Simulation summary

crystal & case & method & remark & isotropic ³¹P hyperfine coupling a [MHz] & axial ³¹P hyperfine coupling b (A∥ = a + 2b) [MHz] \\
\hline
zinc blende gallium(III) phosphide & Os-for-Ga substitution (Os$_\text{Ga}$), charge 0, spin 1/2, about C3v symmetry, nucleus: P with 1 Os at 2.30 Å and 3 Ga at 2.37 Å, 2.3 Å from the atom with the most spin & HSE06 & the isotropic part lacks core polarization & 102 & 29.3 \\